reaction Rh(C2H4)2(Cp)* → Rh(cyclo[CCHCHCHCH])(C2H4)2* + H* on Rh(211) precovered with 7.9 O per nm², simulation cell of 1.78 nm² in the surface plane by harmonic transition-state theory on r²SCAN+rVV10//rev-vdW-DF2 (remark: the same calculation in rev-vdW-DF2 missed its lab check on clean surfaces' barriers; the layer rearranges into a higher form than its reference, and a lower one may exist; an adsorbate's ring lies on the surface, and has nearly left its metal; an adsorbed state may be short-lived; the barrier may be too high, as the path starts above the reactants' lowest state; the slab's lower magnetic state isn't used; may be too fast, as any rise to the separated fragments isn't counted) -> decadic logarithm of the forward rate coefficient in s⁻¹ at 200 °C 5.7, decadic logarithm of the forward rate coefficient in s⁻¹ at 300 °C 7.0, decadic logarithm of the forward rate coefficient in s⁻¹ at 400 °C 8.0
clean (100) surface of TiN, C atom (in C2H6N; bonded to 3 H and N; one of 2 alike) of the adsorbed product of the step ZrCp(NMe2)3 → Zr(C5H5)(NMe2)2* + NMe2*, areal coverage of 0.86 per square nanometer by RPBE ΔSCF on r²SCAN+rVV10 geometries (remark: not checked against measurements; the program warned about the relaxation's electronic state; the product may have lower forms; the hole is probably overscreened in this small cell) -> C 1s XPS chemical shift vs. C bonded to 3 H and N in gas-phase CpZr[N(CH3)2]3 (adsorbate-free surface work function added) -2.00 eV
beta-Si3N4 (P63/m), Ag on Si's site, charge 0, spin 3/2, about Cs symmetry by r²SCAN on HSE06 geometries -> total net spin on silver atoms 0.70 electrons, total net spin on nitrogen atoms 2.23 electrons, total net spin on silicon atoms 0.07 electrons
A-type lanthana, Zr_La–Si_La center, charge +1, spin 1/2, about Cs symmetry, nucleus: Zr with 5 O at 2.04 to 2.45 Å and 1 Si at 3.09 Å, part of the defect and with the most spin by r²SCAN on HSE06 geometries (remark: this charge is never the stable one) -> net unpaired spin inside the atomic Voronoi polyhedron 0.504 electrons